Computed values

formula, symmetry, case, functional, result
Sb3Se2, R-3m, on the lattice of Sb3Te2, LDA, density of states within about 0.2 eV of the Fermi energy 0.662 states/eV per atom
trigonal Co9Mo2V, P-3m1, -, r²SCAN+rVV10, formation energy 0.12 eV atom⁻¹
rhombohedral MgSrTe2, R-3m, -, PET-OMAD-S (machine-learned potential), bulk modulus 41 GPa
Pd3IrGeSi3, R3, -, PET-OMat-S (machine-learned potential), formation energy -0.38 eV atom⁻¹